Computed values

When gaseous Zn(OiPr) (name: isopropoxozinc) is calculated with G0W0@ωB97X-D3(BJ)//ωB97X-D3(BJ) (remark: not checked against measurements), the binding energy of occupied level 13, counted from the highest, with levels of like energy grouped is 17.3 eV, the binding energy of occupied level 14, counted from the highest, with levels of like energy grouped is 19.2 eV, the binding energy of occupied level 15, counted from the highest, with levels of like energy grouped is 22.4 eV, the binding energy of occupied level 16, counted from the highest, with levels of like energy grouped is 24.2 eV and the binding energy of occupied level 17, counted from the highest, with levels of like energy grouped is 29.5 eV.

We ran HSE06 on r²SCAN geometries on a Zn atom (bonded to 4 O at 1.94 to 1.99 Å) (the lower in coupling of 2 such) in amorphous InGaZnO_x (In/Ga/Zn molar ratio 5/1/6) (defect-free, quenched sample 7) (remark: such values missed their lab check; a learned potential made the glass) and found that its C_Q (e²qQ/h) of ⁶⁷Zn is 13.4 MHz.

We ran DD-r²SCAN on the Al_Ga–P_N pair in wurtzite gallium(III) nitride (net spin 1 μB at charge +1 and 0 μB at charge 0) (remark: the pair isn't bound at some charges; such values missed their lab check) and found that its effective vibrational energy ħΩ of the charge +1 state along the +1/0 configuration coordinate is 35 meV, its relaxation energy in charge state 0, from the equilibrium geometry of charge state +1 is 0.48 eV, its Huang–Rhys factor in charge state 0, starting from the geometry of charge state +1 is 9.6, its effective vibrational energy ħΩ of the charge 0 state along the +1/0 configuration coordinate is 42 meV and its PL FWHM (0 K, electron capture, initial charge +1) is 0.40 eV.

When the band of the rock of CH3 bonded to N (the 2nd highest in wavenumber of 3 such; 2 modes per cell) at the reacting site after the step SiMe3(NMe2) → SiMe3* + NMe2* on adsorbate-free Ag(111) (1.2 nm² cell) is calculated with GGA-PBEsol (remark: such values missed their lab check in r2SCAN+rVV10; the product may have lower forms), the intensity-weighted band centre (harmonic) is 1057 cm⁻¹.

When an O atom (in C9H22O4V; bonded to H and V; accepting 2 H bonds from O, donating an H bond to O) of the adsorbed product of the step O-H* + VO(OiPr)3 → O-V(OH)(OiPr)3* on SiO₂(101) (α-cristobalite, single SiOH: 4.9 nm⁻²) (coverage 0.61 per nm²) is calculated with PBEsol ΔSCF on r²SCAN+rVV10 geometries (remark: its lab check passed, but had no case like this; the product may have lower forms), the binding energy E_b of the oxygen 1s level with respect to the vacuum level of the surface without adsorbates (calibrated to one measured line) is 537.11 eV and the O 1s core-level shift with respect to the substrate line is -0.83 eV.

We ran HISS on H interstitial near the interface of SiO₂ on the (0001) and (000-1) faces of 4H-SiC, model 3 (4.7 Å into the 4H-SiC from interface 2, the C face, (000-1), of 4H-SiC against SiO2, bonded to 1 C at charge +1, bonded to 3 Si at charge -1) (remark: one site in one model; a metastable level in HSE06; the same calculation in HSE06 missed its lab check) and found that its defect level (+1/0) above E_V of 4H-SiC is 2.75 eV and its defect level (0/-1) above E_V of 4H-SiC is 1.59 eV.

We ran rev-vdW-DF2 on CF₃C(O)₂CC(CF₃)O/Ir(100) (remark: this method missed its lab check) and found that its formation energy with H₂O(g), CH₄(g), HF(g) and H₂(g) as reference species is 9.19 eV.

We ran r²SCAN+rVV10 on a Pca2_1 Hf₀.₅Zr₀.₅O₂ (001) slab in vacuum (6 cation layers) (polar axis c, Hf and Zr in alternate planes, at +1.5% biaxial strain, bare, faces named by its polarization as cut) (remark: not checked against measurements; the film left that phase as it relaxed, and what it became depends on the search) and found that its excess normal force per unit width per face along the 5.11 Å cell edge (positive in tension) is -0.52 N/m, its excess stress per surface transverse to the 5.11 Å cell edge (positive values tensile) is 3.40 N/m and its absolute excess shear stress per surface along the 5.11 Å lattice vector is 5.30 N/m.